First-principles data

## N2 on amorphous Si3N4 bearing NH2 and NH at 4.3 and 4.3 per nm², respectively, molecular adsorption, coverage 0.86 nm⁻²
rev-vdW-DF2//r2SCAN+rVV10 results
remark: not checked against measurements; one small patch, and a learned potential made the glass; the surface is metastable, as it has a lower form
E_ads (negative for stable adsorption): -0.16 eV

## SiCl4 adsorbed on TiN(111), with a full layer of O in the places of the next N, and H on one O in three, coverage 1.08 per nm², intact
vdW-DF2 results
remark: not checked against measurements; an idealized termination
E_ads (negative for stable adsorption): -0.49 eV

## C2H6 adsorbed on Al-terminated θ-CuAl2(001)
RPBE//rev-vdW-DF2 results
remark: the same calculation in rev-vdW-DF2 missed its lab check
adsorption energy (negative values indicate binding): 0.08 eV
reaction energy of formation from gaseous CH4 and gaseous H2: 0.91 eV

## OH adsorbed on the clean m-HfO2(001) surface, molecular adsorption, coverage 0.95 nm⁻²
r2SCAN+rVV10 results
remark: not checked against measurements; the surface is metastable, as it has a lower form; a bond of the surface opens
E_ads (negative for stable adsorption): -2.79 eV

## BMe3 adsorbed on amorphous Al2O3 with 7.2 OH per nm², coverage 0.90 per nm², intact
rev-vdW-DF2//r2SCAN+rVV10 results
remark: not checked against measurements; one small patch, and a learned potential made the glass; the surface is metastable, as it has a lower form
E_ads (negative for stable adsorption): -0.89 eV

## adsorbate cyclo[C(CHCH3)CHCHCHCH] on an IrAl(110) slab with Al and Ir both in the terminating layer
rev-vdW-DF2 results
remark: this method missed its lab check
adsorption energy (negative values indicate binding): -2.42 eV
reaction energy of formation from gaseous CH4 and gaseous H2: 5.86 eV

## dicobalt hexacarbonyl tert-butylacetylene adsorbed on Si(100)-(2×1), with one Cl on each dimer atom, molecular adsorption, coverage 0.42 nm⁻²
r2SCAN+rVV10 in VASP results
remark: not checked against measurements
E_ads (negative for stable adsorption): -0.66 eV

## adsorbed HfCl4 on the Si0.5Ge0.5(100)-2×1 surface with singly Cl-terminated dimers (one Cl per dimer atom), molecular adsorption, coverage 0.82 nm⁻²
r2SCAN+rVV10 in VASP results
remark: not checked against measurements; one random arrangement of the alloy
E_ads (negative for stable adsorption): -0.37 eV